DFT results

- monoclinic NaCrTiO4 in P21/m: r2SCAN meta-GGA shear modulus 45 GPa, Young's modulus 116 GPa
- TiSb2 in I4/mcm: r2SCAN+rVV10 density 7.53 g/cm³, energy above competing phases -50 meV/atom, cohesive energy 3.95 eV/atom, states at Fermi level 0.18 per eV per atom
- rhombohedral InBS3 in R-3c: r2SCAN+rVV10 net magnetic moment 0.00 μB per atom
- tetragonal Sr4Cu2MgTe2Se2F4 in P-4m2: HSE06 hybrid DFT volume 21.5 Å³ per atom
- rhombohedral lanthanum metaborate (LaB3O6) in R-3c: r2SCAN+rVV10 density 3.88 g/cm³, energy above competing phases 128 meV/atom, cohesive energy 6.94 eV/atom [expt.: LaB3O6 (C2/c): density = 4.2 g/cm³ (single crystal, X-ray density, X-ray diffraction)]
- monoclinic Ca10As2S7 in P21/c: r2SCAN meta-GGA density 2.76 g/cm³, energy above competing phases 23 meV/atom, cohesive energy 4.64 eV/atom
- tetragonal CaSc3SiAs in P4/nmm: r2SCAN meta-GGA bulk modulus 69 GPa
- cubic AlReO5 in P-43m: DFT (PBEsol) volume 17.4 Å³ per atom
- TaI3Br in C2/m: HSE06 hybrid DFT calculated band gap 1.16 eV
- orthorhombic Ti2GeSi3 in Pmma: DFT (PBEsol) shear modulus 106 GPa, Young's modulus 253 GPa
- monoclinic Bi4MgS7 in Cm: r2SCAN+rVV10 density 6.04 g/cm³, energy above competing phases 69 meV/atom, cohesive energy 3.39 eV/atom
- monoclinic RbCa8Ga9Ta2WSi6O42 in C2: r2SCANh net magnetic moment 0.00 μB per atom
- orthorhombic TlAl7Cr8Sb8O48 in Cmm2: r2SCAN meta-GGA (remark: the magnetic order is undecided) net magnetic moment 0.17 μB per atom
- triclinic SrNb3F9 in P-1: DD-r2SCANH with spin-orbit coupling excess of the least direct gap over the band gap by DD-r2SCANH 0.00 eV
- (211)-oriented cubic TaNbRe2 surface in Fm-3m: r2SCAN meta-GGA surface energy 3.51 J/m²
- monoclinic In7AlAs8 in C2: r2SCAN+rVV10 volume 27.4 Å³ per atom